Simulation summary

Within ωB97X-D3(BJ), gaseous SnF2(OH)2 (name: difluorodihydroxotin) is found to have a zero-point energy of 0.832 eV, a lowest harmonic wavenumber of 111 cm-1 and a highest harmonic wavenumber of 3880 cm-1.